{"formula": "zircon (ZrSiO₄)", "case": "rhenium incorporated on the zirconium sublattice (Re_Zr), in the growth that favours it most, with chemical potentials relative to the elements of 0 eV for Re and -6.55 eV for Zr", "xc": "r²SCAN with HSE06 band edges", "remark": "not checked against measurements", "defect formation energy at the valence band maximum (q = +3) [eV]": -3.40, "defect formation energy at the valence band maximum (q = +2) [eV]": -2.34, "defect formation energy at the valence band maximum (q = +1) [eV]": -0.22, "defect formation energy at the valence band maximum (q = 0) [eV]": 2.94, "defect formation energy at the valence band maximum (q = -1) [eV]": 7.84, "defect formation energy at the valence band maximum (q = -2) [eV]": 13.50}
{"formula": "the reaction TiCpCl3* → TiCpCl2* + Cl* on Al-terminated γ-TiAl(110) precovered with 6.6 H per nm²", "case": "1.37 nm² cell", "xc": "optB88-vdW//rev-vdW-DF2", "remark": "the same calculation in rev-vdW-DF2 missed its lab check on clean surfaces' barriers; counts from the reactant's rearranged layer; the top may be too high, as its layer is in a higher form than the reactant's; it binds differently on the clean surface; the clean surface's value is doubtful", "ΔE_a,app (covered − clean), with gas-phase reference states [eV]": -0.91}
{"formula": "(0001)-oriented hexagonal La₂O₃ with a hydroxylated surface carrying 10.0 OH sites per nm²", "case": "surface O atom (bonded to 4 La; 3.4 Å below the adsorbate-free surface's top heavy atom) beside reacted ClF3 (split into ClF2 (on La) and F (on La)), coverage 0.83 per nm²", "xc": "r²SCAN+rVV10", "remark": "one of several forms of this termination; the surface is metastable, as it has a lower form; other products may be lower", "d_min(O–La) [Å]": 2.41, "max. O-La bond distance [Å]": 2.84}
{"formula": "cubic diindium trioxide", "case": "manganese incorporated on the indium sublattice (Mn_In), on the In site with 6 O neighbours at a mean 2.18 Å, net spin 3 μB at charge +1 and 4 μB at charge 0, in a metastable form at charge 0", "xc": "DFT-HSE06", "remark": "such values missed their lab check", "E_rel (q = +1, from the q = 0 geometry) [eV]": 1.22, "S (q = +1, from the q = 0 geometry)": 27, "effective phonon energy ħΩ in charge state +1, along the +1/0 configuration coordinate [meV]": 41, "E_rel (q = 0, from the q = +1 geometry) [eV]": 1.34, "S (q = 0, from the q = +1 geometry)": 36, "effective phonon energy ħΩ in charge state 0, along the +1/0 configuration coordinate [meV]": 34}
{"formula": "amorphous In-Zn-O with In:Zn = 1:3", "case": "Zn atom (bonded to 4 O; 3.40 Å from the defect) at an O vacancy holding one H (charge +1; as H on metal; the missing O was bonded to 1 In and 3 Zn; nearest metals In at 1.8 Å, Zn at 2.1 Å, Zn at 2.2 Å, Zn at 2.2 Å and In at 3.3 Å)", "xc": "HSE06 on r²SCAN geometries", "remark": "such values missed their lab check; a learned potential made the glass", "⁶⁷Zn quadrupole coupling C_Q (eQV_zz/h) [MHz]": 15.7}
{"formula": "monoclinic HfO2", "sg": "P21/c", "case": "Mg on Hf's site next to a vacancy of O, on the O site with 3 Hf neighbours at a mean 2.08 Å, net spin 0 μB at charge +2 and 1 μB at charge +1", "xc": "HISS", "remark": "one charge is never the lowest (negative U); such values missed their lab check", "E_rel (q = +1, from the q = +2 geometry) [eV]": 4.42}
{"formula": "monoclinic ZrO2", "sg": "P21/c", "case": "Sc on Zr's site next to Ti on Zr's site, charge 0, spin 1/2, about C1 symmetry, nucleus: Zr with 7 O at 2.06 to 2.26 Å, 2.26 Å from the atom with the most spin", "xc": "DFT-HSE06", "remark": "a lower, rearranged state exists; the isotropic part is numerically unsure by about 3 MHz; the isotropic part lacks core polarization", "⁹¹Zr principal hyperfine coupling constant of smallest magnitude [MHz]": 8.72, "intermediate-magnitude principal value of the ⁹¹Zr hyperfine tensor [MHz]": 9.42, "⁹¹Zr principal hyperfine coupling constant of largest magnitude [MHz]": 10.4}
{"formula": "gas-phase dissociation NbCl5(thf)⁻ → NbCl4(thf)⁻ + Cl", "case": "thf: tetrahydrofuran", "xc": "ωB97M-V//ωB97X-D3(BJ)", "remark": "not checked against measurements; far from the other functionals", "energy change on dissociation at 0 K [eV]": 3.55}